compound	symmetry	method	calculated bandgap energy [eV]	experimental value
Ca2MnGaSe5	Cmc2_1	HSE06	0.00	-
NpHfN2Te	P2_1/m	r2SCAN	0.65	-
AgMnAtO6	P312	HSE06	0.00	-
B3N3H6Cl6	Pnma	HSE06	7.39	-
Tl3Cr2UTe6	C2/m	r²SCAN+rVV10	0.00	-
Na2Ca3US6	C2/m	HSE06	2.79	-
Ta4Co3	P6/mmm	r2SCAN	0.00	-
La8As3PSe4	R-3m	r²SCAN+rVV10	0.00	-
Li6Mn2O7	P-1	HSE06	3.68	-
rubidium tellurite	P-3	HSE06	4.78	-
La2Pd4SnSb3	P-4m2	r2SCAN	0.00	-
CoNi4Cu	P4/mmm	r2SCAN	0.00	-
Y4Zn5Si6	Cmc2_1	r2SCAN	0.00	-
SrGa5	I4/mmm	r2SCAN	0.00	-
C3H2AgN3O3	P2_1/c	HSE06	3.50	-
Ca2Ge7O16	P-4b2	HSE06	5.06	optical gap = 5.5 eV (powder, diffuse reflectance)
scandium oxysulfide	P-3m1	r2SCAN	2.37	-
Rb2WF6	P-3m1	HSE06	1.96	-
TlHP2O7	P2_1/c	HSE06	3.79	-
CoIn2Te4	I-42m	r²SCAN+rVV10	0.89	-
Ba5Bi3O11	Amm2	HSE06	0.53	-
CdAlIO6	P-31c	r2SCAN	2.77	-
ZrNbCAs	P-3m1	r2SCAN	0.00	-
ScTiO3	R-3	HSE06	2.34	-
LiGdBr4	I41/a	HSE06	4.62	-
ScZr3Al8	P3m1	r2SCAN	0.00	-
Cs3Ce2PuTe6	C2/m	HSE06	1.90	-
Ti2Rh3Ga	P-3m1	r2SCAN	0.00	-
MgCu2Zn2	R-3m	r2SCAN	0.00	-
KY2CuBr8	P-1	HSE06	3.43	-
PtIrO4	I4_1md	HSE06	1.16	-
cesium tetrafluoroarsenate(III)	P2_1	GW (G₀W₀@r²SCAN)	8.67	-